Calculated properties

[HSE06 on r2SCAN geometries] amorphous In-Ga-Zn-O (In:Ga:Zn = 1:4:1), O atom (bonded to 3 Ga; 3.25 Å from the defect) at an O vacancy with one H 2.0 Å away (charge -1; as H on metal; the missing O was bonded to 1 In and 2 Ga; the metals nearest to the vacant site are Ga at 1.5 Å, In at 1.6 Å, Ga at 2.3 Å, Ga at 3.3 Å and Zn at 3.6 Å) (remark: such values missed their lab check; a learned potential made the glass; metals trap two of the electrons, and in HSE06 such forms are almost never as stable as charge +1): ¹⁷O C_Q = 4.42 MHz
[r2SCAN+rVV10] an α-In2Se3-type monolayer of In2SSe2 (S-In-Se-In-Se from the bottom), the polar form is the one with its fourfold metal below, uniform polarization reversal at fixed lattice, starting with the fourfold metal below and sixfold above, s is the path length over all atoms (remark: not checked against measurements): ΔE at s = 2.63 Å = -19.9 meV per 5-atom cell, ΔE at s = 3.04 Å = 2.7 meV per 5-atom cell, ΔE at s = 3.43 Å = 25.1 meV per 5-atom cell, ΔE at s = 3.81 Å = 31.8 meV per 5-atom cell, ΔE at s = 4.2 Å = 24.6 meV per 5-atom cell, ΔE at s = 4.58 Å = 12.8 meV per 5-atom cell
[r2SCAN+rVV10] α-cristobalite SiO2(101) with 4.9 single silanols per nm², band of the rock of CH3 bonded to Si (the highest in wavenumber of 3 such; 3 modes per cell) at the reacting site before the step O-SiMe3* + BCl3 → O-BCl2* + SiMe3Cl (earlier: SiMe3(NMe2) binds at O-H and loses NMe2 as HNMe2), 1.6 nm² cell (remark: such values missed their lab check in r2SCAN+rVV10): ω_harm (intensity-weighted mean) = 857 1/cm, ω_harm (D in place of H) = 752 1/cm
[r2SCAN meta-GGA] substitutional Cu on an Ga site near the amorphous Al2O3/amorphous InGa3Zn2O8 interface, 0.4 Å into the amorphous InGa3Zn2O8 from interface 1, at a site bonded to 4 O (remark: one site in one model; shallow levels aren't counted; includes a wider rearrangement of the stack; its depth differs with its charge): stable charge state at the VBM of amorphous InGa3Zn2O8 = 3 e, equilibrium charge state at E_F = E_C in a-InGa3Zn2O8 = -1 e